Simulation summary

DFT-LDA gives Sn3SeS5 (R3, no. 146) (remark: doubtful: it includes the strain energy of another functional's geometry) an energy of mixing from SnS2 and SnSe2 in the P-3m1 structure of 2.847 meV/atom.
r²SCAN+SOC gives the (001) surface of Hf2TiCN2 (I4/mmm) (6.9 Å film) a surface energy of 1.21 J/m2.
PET-MAD-S 1.6 (machine-learned potential) gives ordered In0.25Ga0.75Sb (R3m, no. 160) a formation energy of -0.22 eV/atom.
GGA-PBE predicts that Li incorporated on the Mn sublattice (next to 2 Mn and 6 Te) in Mn3PdTe4 (C2/m, no. 12) (1 out of 12) has a density of states within about 0.4 eV of the Fermi level of 0.498 states/eV per atom, a spin polarisation near the Fermi level of 15.33 %, a net spin moment of the cell of 18.55 μB and a largest spin moment on one atom of 3.883 μB.
GGA-PBE gives HfWO4 (I-4m2, no. 119) a lattice constant a of 4.037 Å, a lattice constant c of 9.484 Å, a density of 9.159 g/cm³, a mean distance to the nearest neighbour of 2.031 Å and a shortest distance between two atoms of 2.023 Å.
GFN1-xTB (tight binding) predicts that Nb2WMoS8 (Pmm2, no. 25) has a density of states within about 0.4 eV of the Fermi level of 0.616 states/eV per atom.
PBEsol+D3(BJ) predicts that the (010) surface of ferroelectric sodium nitrite (film thickness 5.4 Å) has an ionization potential of 6.36 eV.
PET-MAD-S 1.6 (machine-learned potential) predicts that Nb6InPb (Pm-3, no. 200) has a formation energy of -0.03 eV/atom.
WC gives a neutral vacancy on the B sublattice in Cu4BN2Cl (P4/mmm, no. 123) (32-site supercell) (remark: doubtful: the moment doesn't fit the electron count, so bands are partly filled on this k-mesh) a net spin moment of the cell of 2.777 μB and a largest spin moment on one atom of 0.638 μB.
GGA-PBE gives YSc2N3 (Immm, no. 71) a shear modulus (Hill average) of 136.7 GPa, a Young's modulus (Hill average) of 327.9 GPa, a Poisson's ratio (Hill average) of 0.199, a longitudinal speed of sound in a polycrystal of 8.662 km/s, a transverse speed of sound in a polycrystal of 5.308 km/s and an elastic Debye temperature of 749.8 K.
HSE06 hybrid DFT predicts that a 2D slab of Tl2Ti2AsPSe10 (Cm, no. 8) (2L) has a calculated band gap of 1.59 eV.
DFT-LDA predicts that In4Ga3BAl2Sb10 (C2, no. 5) (remark: doubtful: it includes the strain energy of another functional's geometry) has an energy of mixing from In2Ga2AlSb5 and In2B2AlSb5 in the C2221 structure of 1.924 meV/atom.